r2SCAN+rVV10 predicts that a bilayer of GaSe-type Ga2SSe (Se-Ga-Ga-S from the bottom) on ZrS2 in AbC AbbA stacking (stacking order: bottom → top, anions: uppercase, in-plane lattices: strained to match) (remark: not checked against measurements) has a highest valence-band energy minus the top-side vacuum energy, at 0.21 of the way from the Γ point to the K point of -6.262 eV, a wavefunction weight on layer 1 from the bottom at the valence band edge Ev of 10 %, a wavefunction weight on layer 2 from the bottom at the valence band edge Ev of 90 %, a conduction band edge at M with respect to the vacuum level above the slab of -5.446 eV, a fraction of the CBM state localized on layer 1 from the bottom of 99 % and a fraction of the CBM state localized on layer 2 from the bottom of 1 %. HSE06 on r2SCAN+rVV10 geometries gives a bilayer of HfSSe (Se-Hf-S from the bottom) on ZrS2 in AbC BaC stacking (sites lettered from the bottom, anions in capitals, strained to a common lattice) (remark: not checked against measurements) a valence band maximum at the Γ point with respect to the top-surface vacuum level of -6.337 eV, a wavefunction weight on layer 1 from the bottom at the valence band edge Ev of 0.00 %, a wavefunction weight on layer 2 from the bottom at the valence band edge Ev of 100 %, a conduction band edge at M with respect to the vacuum level above the slab of -5.082 eV, a fraction of the CBM state localized on layer 1 from the bottom of 97 % and a fraction of the CBM state localized on layer 2 from the bottom of 3 %.